{"formula": "tetragonal Cs2Se4TlV", "sg": "I-42m", "xc": "r2SCAN", "lattice parameter a [Å]": 8.604, "c [Å]": 7.785, "density [g/cm³]": 4.823, "mean NN distance [Å]": 2.707, "min. Tl–1NN distance [Å]": 3.091, "distance from thallium to the furthest atom in its first coordination sphere [Å]": 3.091}
{"formula": "tetragonal AlAu8", "sg": "I4/mmm", "xc": "r2SCAN", "remark": "doubtful", "N(E) within ~0.2 eV of E_F [states/eV per atom]": 0.311}